DFT results

Task: estimate the one-shot HSE06 on r2SCAN+rVV10 orbitals and geometries result for a freestanding (100)-oriented film of θ-phase Al₂O₃ (C2/m, 6 cation layers thick) (indexed on a 11.8 × 2.9 × 5.6 Å cell, 2×1 cell, with 2 × (O replaced by NH) on each face per 33 Å² cell) (remark: not checked against measurements; sensitive to the arrangement of H; the k-mesh can miss a band edge).
Answer: IP (average of both sides) 6.37 eV, χ (mean of both faces) 0.87 eV and calculated electronic band gap (counting any surface states) 5.50 eV

Task: estimate the r2SCAN+rVV10 on r2SCAN geometries result for one impact of a neutral 6.8 eV Xe atom on clean (111)-oriented platinum surface (incident angle 30° (0° = normal), undeflected path 1.91 Å from one Pt and 0.58 Å from a second, both in the topmost layer, sample at 0 K, frame with the highest force on the projectile) (remark: not checked against measurements; one trajectory, not a mean).
Answer: relative potential energy (reference: substrate at rest, projectile far from the surface) 3.29 eV

Task: estimate the LAK + Landauer transport result for N at the (10-12)[1-210] symmetric tilt grain boundary in hcp Ru (interstitial, 1.46 solute atoms per nm²) (remark: the same calculation in r2SCAN missed its lab check on pure metals' clean boundaries; may not be converged).
Answer: additional specific resistance due to the solute -0.040 fΩ m², specific resistance 0.510 fΩ m², average electron reflection coefficient 47.2 % and area-normalized Landauer conductance 0.9239 ×10¹⁵ S/m²

Task: estimate the r2SCAN+rVV10 result for bromine replacing nitrogen in h-boron nitride.
Answer: shortest Br–B separation, defect charge -2 2.01 angstrom and off-centre displacement of the Br atom at charge -2 1.85 angstrom

Task: estimate the DD-PBE0 on HSE06 geometries result for fluorine in an interstitial position adjacent to a vacancy in silicon (Si) (charge -1, spin 1, about C3v symmetry, nucleus: Si with 4 Si at 2.36 to 2.37 Å, 3.91 Å from the atom with the most spin, mean of 6 alike) (remark: the isotropic part lacks core polarization).
Answer: ²⁹Si isotropic hf coupling (A_xx + A_yy + A_zz)/3 -11.5 MHz and ²⁹Si dipolar hyperfine coupling T (A∥ = a_iso + 2T) -1.54 MHz

Task: estimate the rev-vdW-DF2 result for the elementary step CHCHCHCHCCHO* + O* → CCHCHCHCCHO* + OH* on Ir(211) (remark: not checked against measurements).
Answer: ΔE of reaction with adsorbates at infinite separation 0.38 eV

Task: estimate the r2SCAN+rVV10 result for La-doped monoclinic HfO₂ (P21/c) with 6.25% of cation sites doped, charge-compensating O vacancies on 1.56% of O sites and uncompensated O vacancies on a further 1.56% (stress-free, Hf₃₀La₂O₆₂ SQS supercell, one configuration).
Answer: effective coordination of La atoms 5.5, mean bond length at La sites 2.381 angstrom, effective coordination of Hf atoms 6.6, mean bond length at Hf sites 2.126 angstrom, effective coordination of O atoms 3.4 and mean bond length at O sites 2.131 angstrom

Q: What does PBE0-D3(BJ)//ωB97X-D3(BJ) give for the gas-phase dissociative electron attachment e⁻ + ZnMePh → ZnPh⁻ + CH3 (remark: not checked against measurements)?
A: The E_th (thermochemical, 0 K) is 1.95 eV.

Q: What does ωB97M-V/SMD//B3LYP-D4 give for In–N bond cleavage in InCl₂(H₂O)-NH₂ (a cluster model of InN) by H₃PO₄ in aqueous solution (explicit solvation by 3 further H2O, 1 mol dm⁻³ etchant, mechanism in which the metal first coordinates the new ligand) (remark: this method missed its lab check; includes the metal's uptake of water; the metal may hold too few waters)?
A: The electronic energy of the reactant complex relative to the isolated reactants is -118.4 kJ mol⁻¹, the electronic energy of transition state 1 (indium–oxygen bond formation) referenced to the infinitely separated reactants is -90.2 kJ mol⁻¹, the electronic energy change from separated reactants to the intermediate in which the metal has gained a ligand other than water and the bond is still intact is -133.3 kJ mol⁻¹, the electronic energy of the second saddle point (In-N breaking) relative to the separated-reactant asymptote is -61.9 kJ mol⁻¹ and the relative electronic energy of the product complex (separated reactants set to zero) is -121.7 kJ mol⁻¹.

Q: What does r2SCAN on r2SCAN+rVV10 geometries give for a freestanding (101)-oriented ZrO₂ thin film 8 cation layers thick, cut from the ferroelectric orthorhombic Pca2_1 phase (c-axis polarization, 1 H₂O added to each side of the slab, in-plane cell area 37 Å²) (remark: not checked against measurements; it may have no barrier to the lower form; sensitive to the arrangement of H; only metastable)?
A: The vacuum level offset ΔE_vac (positive polar face minus negative polar face) is -2.02 eV.

Task: estimate the DFT-r2SCAN result for Ti-substituted Al site in an a-Al₂O₃ stack with Mo(110) electrodes on both sides and 6.2 more O per square nanometre (distance 2.3 Å to the electrode's outermost atomic plane, interface 1, bonds to 5 O, 8.9×10¹³ cm⁻²) (remark: one site in one model; includes another atom's leaving its site).
Answer: Bader electron transfer from the defect to the electrode 0.25, shortest bond distance from the Ti atom, to a neighboring O 1.87 angstrom and net Bader charge of the Ti atom 1.94 e

Task: estimate the BEEF-vdW on rev-vdW-DF2 geometries result for an ordered monolayer of the sulfonic acid C12H26O3S (R-SO3H → RSO3* + H*, R = dodecyl, H* on a surface anion) on pristine m-HfO₂(1̄11) (remark: not checked against measurements; a small difference, which magnifies errors).
Answer: ΔE_rxn per additional molecule for a coverage change from 2.29 to 4.58 nm⁻² (exothermic if negative) -1.3 eV